{"formula": "Pt2CoPdNi12", "sg": "Fmm2", "xc": "r2SCAN", "average bond length from Pd to its 12 closest atoms [Å]": 2.579}
{"formula": "MoFeGa", "sg": "#189", "case": "vanadium-on-molybdenum substitution, 1/9 substitution", "xc": "rev-vdW-DF2", "remark": "doubtful: the average over energy may be far from the value at the Fermi level itself, and can even change the other way", "DOS near EF (about ±0.4 eV) [states/eV per atom]": 0.577}
{"formula": "imiterite Ag2HgS2 (010)", "case": "3.9 Å slab", "xc": "r2SCAN+SOC", "calculated Eg^dir [eV]": 1.870}
{"formula": "Cu2GeS2Se (010)", "sg": "#44", "case": "16.8 Å slab", "xc": "r2SCAN", "E_vac − E_VBM [eV]": 4.68}